r2SCAN+rVV10 run on trigonal phosphorus triiodide (space group No. 162) finished: heat of formation = -0.01 eV per atom; vs experiment: PI3 (hexagonal, P63): formation enthalpy = -46 kJ/mol (298 K)
r2SCAN run on tetragonal Y2ScAuO (space group No. 123) finished: heat of formation = -1.63 eV per atom
r2SCAN+rVV10 run on NaAg2Br4 (space group Imma) finished: heat of formation = -0.75 eV per atom
r2SCAN run on tetragonal BaCaLa (space group No. 129) finished: heat of formation = 0.03 eV per atom